DFT results

CuSrGe (No. 129), Ni_Cu, 1 in 8 by r2SCAN-L (remark: doubtful: it includes the strain energy of another functional's geometry) → substitution energy -0.10 eV
rubidium manganese bromide (RbMnBr3) (No. 194) by r²SCAN (remark: not the ground state) → magnetic moment 1.00 μB/atom
RbSe (P31m), Te substituting for Se (site 2 of 2), 1 in 18 by r²SCAN → substitution energy 0.22 eV
Si4TeS7 (P1) by HSE06+D3(BJ) → calculated band gap 2.95 eV
ScPt7 (Fm-3m), Au substituting for Pt (next to 10 Pt and 2 Sc), 1 in 28 by HSE → density of states within about 0.4 eV of the Fermi level 0.708 states/eV per atom
NbMoN (P4/nmm), (100) surface, 9.2 Å film by HISS → density of states within about 0.2 eV of the Fermi level 0.374 states/eV per atom
Ti2Hf3C2N3(0 1 0) surface (No. 44), 4.5 Å film by r²SCAN → surface energy 1.77 J/m2
Co2PtNi2, (001) film, about 8 Å thick ({110} on the underlying tetragonal axes), with Pd for the outermost Co by PBEsol+DMFT → largest lasting moment of a d shell in the paramagnet 1.279 μB, largest instantaneous moment of a d shell 1.774 μB, mass enhancement of the quasiparticles 2.543